Calculated properties

Crystal  Space group  Case  Method  Remark  Result
2H-AlN  -  platinum substitutional on aluminum, charge +1, spin 1, about C3v symmetry, nucleus: N with 4 Al at 1.87 to 1.90 Å, 4.79 Å from the atom with the most spin, mean of 6 alike  r2SCAN on HSE06 geometries  -  e²Qq/h (¹⁴N) -0.11 MHz; Voronoi spin population of the atom 0.019 electrons
monoclinic HfO2  -  pair made of a lanthanum substitutional on hafnium and a nitrogen substitutional on oxygen, charge -1, spin 1/2, on the O site with 4 Hf at a mean 2.20 Å, about C1 symmetry, nucleus: N with 3 Hf at 2.17 to 2.24 Å and 1 La at 2.42 Å, part of the defect and with the most spin  r2SCAN on HSE06 geometries  this charge is never the stable one  e²Qq/h (¹⁴N) 5.52 MHz; Voronoi spin population of the atom 0.783 electrons
wurtzite GaN  P6_3mc, hexagonal  pair made of a boron substitutional on gallium and a calcium substitutional on gallium, charge 0, spin 1/2, about Cs symmetry, nucleus: N with 4 Ga at 1.94 to 1.95 Å, 2.99 Å from the atom with the most spin, mean of 2 alike  r2SCAN on HSE06 geometries  the sign means little, as η is near 1  e²Qq/h (¹⁴N) -0.12 MHz
BN  F-43m  Si on B's site next to a vacancy of N, charge 0, spin 1, about C3v symmetry, nucleus: N with 4 B at 1.56 to 1.58 Å, 3.39 Å from the atom with the most spin, mean of 3 alike  DD-PBE0 on HSE06 geometries  the sign means little, as η is near 1  e²Qq/h (¹⁴N) 0.29 MHz
β-Si3N4  P6_3/m, hexagonal  vanadium substitutional on silicon, charge -1, spin 1, about Cs symmetry, nucleus: N with 2 Si at 1.69 Å and 1 V at 1.94 Å, 1.94 Å from the atom with the most spin  DD-PBE0 on HSE06 geometries  the sign means little, as η is near 1  e²Qq/h (¹⁴N) -1.41 MHz